{"formula": "amorphous SiO2 with 4.1 OH per nm²", "case": "band of the Si-O stretch of OH bonded to Si (mixed with the motion of the slab's own bonds; one mode per cell) at the reacting site after the step O-H* + O-SiCl3* → (O)2SiCl2* + HCl (earlier: SiCl4 binds at O-H and loses Cl as HCl), 1.5 nm² cell", "xc": "r²SCAN+rVV10", "remark": "one small patch, and a learned potential made the glass; the product may have lower forms", "average length of the stretching bonds [angstrom]": 1.600, "Cartesian interatomic force constant along the bond [eV/Å²]": 31.3, "proportion of the band due to the named motion [%]": 66}